Computed values

DFT-r2SCAN run on amorphous InGaZnO4, In atom (bonded to 5 O and 1 H; to 5 O without the defect; 1.79 Å from the defect) at interstitial H (charge -1; as H on metal; nearest metals Zn at 1.7 Å, In at 1.8 Å, Zn at 2.8 Å, In at 2.8 Å and Ga at 2.9 Å) (remark: such values missed their lab check, which had only other elements; a learned potential made the glass; usually not the lowest form at this charge; the sign means little, as η is near 1) finished: indium-115 quadrupolar coupling C_Q = -342 MHz, η_Q = 0.95